Calculated properties

## ruthenium (0001) bearing a complete H adlayer in the fcc positions, surface Ru atom (bonded to 2 H and 9 Ru; level with the adsorbate-free surface's top heavy atom; one of 2 alike) beside reacted 3-hexyne (turned into C6H11 (with H from the slab, on H and Ru)), 0.99 nm⁻² coverage
RPBE ΔSCF on r²SCAN+rVV10 geometries results
remark: its lab check passed, but had no case like this; other products may be lower
core-level Ru 3d5/2 binding energy (from the Fermi level, calibrated to one measured line): 279.72 eV
core-level Ru 3d5/2 binding-energy shift (relative to the substrate's own line): -0.28 eV

## RuAl(110) (clean surface), Ru atom (bonded to 4 O, and to 2 Al and 2 Ru of the surface) of intact adsorbed RuO4, 1.00 nm⁻² coverage
r²SCAN ΔSCF on r²SCAN+rVV10 geometries results
remark: its lab check passed, but had no case like this; partly dissociated, with a bond stretched by over 18%; its calibration, in a metal, may not carry over; at best metastable, as a reacted form is lower; less sure for a transition metal in a compound
core-level Ru 3d5/2 binding energy (from the Fermi level, calibrated to one measured line): 279.58 eV